DFT results

1. substitutional F on the O site in amorphous In-Ga-O (In:Ga = 1:5), mean over sites, Fermi level at the conduction band minimum, against ½F2 and ½O2: HSE (remark: a learned potential made the glass; not checked against measurements) formation energy of the defect in the +1 charge state -0.21 eV
2. Si$_{52}$N$_{56}$H$_{16}$ model of Si-rich a-SiN:H with 13% hydrogen content, reaction Si-H + NH3 → Si-NH2 + H2 of one molecule with one Si-H bond, at one 1.49 Å bond picked for a low transition state, with the attacked Si bonded to 2 H and 2 N, and the leaving H to 1 Si: r2SCAN+rVV10 (remark: this method missed its lab check on reaction energies; the glass is a bond-switching model) Gibbs free energy of reaction at 25 °C with the byproduct released to the gas phase and each gas at 1 bar -0.74 eV, Gibbs free energy of reaction at 400 °C with the byproduct released to the gas phase and each gas at 1 bar -0.61 eV, Gibbs free energy of reaction at 900 °C with the byproduct released to the gas phase and each gas at 1 bar -0.50 eV
3. hydrogen at an interstitial site near the junction of orthorhombic-phase HfO$_2$(100) and amorphous Al$_2$O$_3$, 3.6 Å into the amorphous Al2O3 from interface 1, bonded to 1 O at charge +1, bonded to 2 Al at charge -1: HSE (remark: one site in one model) total spin magnetic moment (q = 0) 1 μ_B, IAO charge of the H atom, charge state 0 0.04 e, largest local magnetic moment by Hirshfeld analysis, on H, charge state 0 0.40 μ_B
4. diamond (carbon), oxygen at a substitutional site, net spin 1 μB at charge -1 and 0 μB at charge -2: HISS (remark: this method missed its lab check) E(−1/−2) - E$_{VBM}$ 5.71 eV, E$_{CBM}$ - E(−1/−2) 0.31 eV
5. *CH$_3$OH → *CH$_3$O + *H on Ru(0001) predosed with fluorine to 11.8 atoms nm⁻², 1.02 nm² cell: RPBE//rev-vdW-DF2 (remark: not checked against measurements) reaction energy with each species adsorbed separately 1.17 eV
6. rutile TiO2 (P42/mnm), Os on Ti's site, net spin 2 μB at charge 0 and 1 μB at charge -1: HISS + one-dimensional multiphonon theory with HSE06 coupling (remark: depends on the cell's size; from an extrapolated curve; such values missed their lab check badly, and real capture can be far faster) electron capture cross-section σ$_n$ at 300 K via direct multiphonon emission, defect charge q = 0 before capture 3.3e-17 cm²
7. aluminum nitride (AlN), substitutional arsenic impurity at the aluminum site, net spin 1 μB at charge -3 and 0 μB at charge -4: r²SCAN (remark: one charge is never the lowest (negative U); an unsure charge correction; one charge would lose its carrier to a band) ΔQ (-3/-4) 1.72 amu^½ Å, largest atomic displacement between the -3 and -4 charge states 0.21 angstrom
8. gallium arsenide (GaAs), substitutional oxygen impurity at the arsenic site adjacent to a substitutional silicon impurity at the arsenic site, charge 0, Cs symmetry, atom: the defect's O, with 3 Ga as neighbours: r²SCAN highest single-atom vibrational wavenumber with all other atoms frozen 379 cm⁻¹, Einstein wavenumber along the intermediate principal axis (all other atoms fixed) 375 cm⁻¹, lowest vibrational wavenumber from the single-atom partial Hessian (all other atoms frozen) 251 cm⁻¹
9. bilayer of ZrSSe (Se-Zr-S from the bottom) on GaSe sliding from AbbA BaC to AbbA CbA stacking, sites lettered from the bottom, anions in capitals, strained to a common lattice: HSE06-D3(BJ) on r2SCAN+rVV10 geometries (remark: not checked against measurements) change in the electrostatic potential step (top vacuum minus bottom vacuum) -46.1 mV, 2D switchable OOP polarization (half the absolute change in dipole moment per area) 0.204 pC/m
10. hydroxylated monoclinic HfO2(-111), with 2.3 terminal OH, 2.3 bridging OH and 2.3 H2O per nm², one impact of a neutral 25 eV Ar atom, incident along the normal, on a line that passes 1.16 Å from H 0.2 Å above the top and 1.18 Å from O 0.3 Å below the top, slab at 0 K, at the moment of the greatest force on the projectile: RPBE on r2SCAN geometries (remark: not checked against measurements; one trajectory, not a mean) relative potential energy (reference: substrate at rest, projectile far from the surface) 17.46 eV
11. SiH$_4$/Mo(321) with 1.8 acac nm⁻² preadsorbed, 1.67 nm² cell, acac: acetylacetonate: RPBE//rev-vdW-DF2 (remark: the same calculation in rev-vdW-DF2 missed its lab check on clean surfaces; an adsorbed state may be short-lived; it may split as it lands; the layer has a lower arrangement that the search missed) E$_{ads}$ (negative if bound) -0.74 eV
12. dimolybdenum nitride (Mo$_2$N) (I4$_1$/amd), freestanding [100]-oriented nanowire, 0.93 nm in diameter,, 24 atoms per repeat, as Mo16N8: PBEsol on rescaled r2SCAN geometries (remark: this method missed its lab check on elements' work functions) electron work function 3.80 eV
13. *CH$_2$CHCH(CH$_2$)O → *CH$_2$CCH(CH$_2$)O + *H over Ir(100): RPBE//rev-vdW-DF2 forward activation barrier from the adsorbed reactant 0.50 eV
14. ordered Ga$_{0.125}$Al$_{0.875}$N (Cm), substitutional rhenium impurity at the aluminum site, an ordered alloy, on the 4b site with 4 N neighbours at a mean 1.89 Å: r²SCAN (remark: the spin is unsure) number of unpaired electrons in the -2 charge state 0.0, Re local moment for q = +3 (PAW sphere) 0.74 μ_B, Re local moment for q = +2 (PAW sphere) 1.51 μ_B, Re local moment for q = +1 (PAW sphere) 0.80 μ_B, Re local moment for q = -1 (PAW sphere) 3.40 μ_B
15. the reaction RhH(PF3)4* → RhH(PF3)3* + PF3* on Rh(111) precovered with 5.7 CO per nm², 1.57 nm² cell: optB88-vdW//rev-vdW-DF2 (remark: the same calculation in rev-vdW-DF2 missed its lab check on clean surfaces' barriers; it binds differently on the clean surface; the clean surface's value is doubtful) coverage-induced shift of the transition-state energy from its clean-surface value, both relative to the gas phase 0.02 eV
16. amorphous In-Ga-Zn oxide (In:Ga:Zn = 2:3:1), O atom (bonded to 1 In and 2 Ga; 3.39 Å from the defect) at interstitial H (charge +1; as a hydroxyl; nearest metals Ga at 2.5 Å, Ga at 2.6 Å, Ga at 2.6 Å, Zn at 2.7 Å and In at 2.8 Å): r²SCAN (remark: such values missed their lab check; a learned potential made the glass) ¹⁷O quadrupole coupling C_Q (eQV_zz/h) 5.83 MHz, EFG asymmetry parameter η 0.22
17. clean RuAl(110) surface, Cl atom (bonded to Ta) of intact adsorbed TaCl5, coverage 1.00 per nm²: r2SCAN ΔSCF on r2SCAN+rVV10 geometries (remark: not checked against measurements; at best metastable, as a reacted form is lower) initial-state part of the Cl 2p3/2 shift (relative to Cl bonded to Ta in gaseous TaCl5, a mean over 5 such atoms, after adding the adsorbate-free surface's work function) -1.62 eV
18. NH$_2$/NH-terminated a-Si$_3$N$_4$, reconstructed, then dosed with HF at 6.9 nm⁻², recoil ejection of SiF2(NH2)(NH3) from the surface, kick along the outward normal to the group fragment of 1 Si, 2 F, 2 N and 5 H as a whole, which has 1 Si-N bond to the surface and whose Si lies 1.24 Å below the highest atom, 1.16 nm² cell at 0 K, one trajectory after a recoil of 7.98 eV: r2SCAN molecular dynamics (remark: may be off, as the trajectory didn't conserve energy well; a learned potential made the glass) ΔE$_{pot}$ at 379.7 fs 3.59 eV
19. sapphire (alumina), substitutional cobalt impurity at the aluminum site, charge -1, spin 3/2, about C3 symmetry, nucleus: O with 3 Al at 1.81 to 1.93 Å and 1 Co at 2.14 Å, 2.14 Å from the atom with the most spin, mean of 3 alike: HSE oxygen-17 hyperfine interaction tensor eigenvalue closest to zero -8.58 MHz, principal component of A(¹⁷O) with the second-largest magnitude -9.31 MHz, principal component of A(¹⁷O) with the largest absolute value -17.6 MHz, core spin-polarisation contribution to A$_{iso}$(¹⁷O) 1.75 MHz
20. amorphous multicomponent oxide with In, Ga and Zn cations in a mole ratio of 4:1:1, O atom (bonded to 3 In; 2.81 Å from the defect) at an O vacancy holding one H (charge -1; as H on metal; the missing O was bonded to 3 In; nearest metals In at 2.0 Å, In at 2.1 Å, In at 2.3 Å, In at 3.1 Å and In at 3.3 Å): LAK on r2SCAN geometries (remark: such values missed their lab check; a learned potential made the glass; metals trap two of the electrons, and in HSE06 such forms are almost never as stable as charge +1; includes a lasting rearrangement of the glass) ¹⁷O quadrupole coupling C_Q (eQV_zz/h) 4.28 MHz
21. amorphous multicomponent oxide with In, Ga and Zn cations in a mole ratio of 1:1:4, O atom (bonded to 4 Zn; 3.26 Å from the defect) at an O vacancy with one H 2.9 Å away (charge -1; as H on metal; the missing O was bonded to 4 Zn; the metals nearest to the vacant site are Zn at 1.1 Å, Zn at 1.6 Å, Zn at 2.2 Å, Zn at 3.2 Å and Zn at 3.3 Å): r²SCAN (remark: not checked against measurements; a learned potential made the glass; metals trap two of the electrons, and in HSE06 such forms are almost never as stable as charge +1; includes a lasting rearrangement of the glass; without the cell's charged background, about 0.2 eV higher per unit of positive charge; with the core hole its sign may differ) initial-state contribution to the O 1s binding energy shift from the average over O atoms in the defect-free film 0.26 eV, initial-state contribution to the O 1s binding energy shift, referenced to the same atom with no defect present -0.02 eV
22. amorphous oxide of In and Ga in the atomic ratio 2:1, In atom (bonded to 5 O at 2.05 to 2.41 Å), defect-free, quenched sample 3: r²SCAN (remark: such values missed their lab check, which had only other elements; a learned potential made the glass) indium-115 quadrupolar coupling C_Q -338 MHz, EFG asymmetry parameter η 0.83
23. germanium telluride (GeTe) (R3m), polar rhombohedral structure, in tension along [10-1-1], other stresses relaxed: HSE06 on r2SCAN geometries (remark: the same calculation in r2SCAN missed its lab check; a rough estimate, from a coarse k-mesh; the functionals may not fail in the same way) ideal tensile strength estimated at the r2SCAN peak strain 1.88 GPa
24. cubic SrTiO3 (Pm-3m), Rh on Sr's site: r²SCAN (remark: the spin is unsure) Rh local moment for q = 0 (PAW sphere) 0.81 μ_B